compound	theory	C-H distance in the transition state (breaking bond) [Å]	magnitude of the transition state's imaginary frequency (rigid slab) [cm-1]	net Bader charge on the adsorbate in the transition state [e]	zero-point correction to the forward barrier [eV]
cyclo[CCCH2CH2CHCHCH2CH2]* + * → cyclo[CCCH2CH2CCHCH2CH2]* + H* over Ir(100)	rev-vdW-DF2	1.53	760	-0.51	-0.12